DFT results

* reactant complex of the gas-phase abstraction Mo((CH3)3CN)2Cl2 + CH3 → Mo((CH3)3CN)2Cl + CH3Cl, spin multiplicity 2: r2SCAN-D4//ωB97X-D3(BJ) (remark: not checked against measurements) enthalpy at 298 K relative to the separated reactants -5.0 kJ/mol
* product complex of the vapor-phase ligand redistribution Mo(CH₃)₂Cl₂ + Al(CH₃)₃ → Mo(CH₃)₃Cl + Al(CH₃)₂Cl, triplet spin state: PW6B95-D3(BJ)//ωB97X-D3(BJ) (remark: not checked against measurements) enthalpy at 298 K relative to the separated reactants -102.6 kJ/mol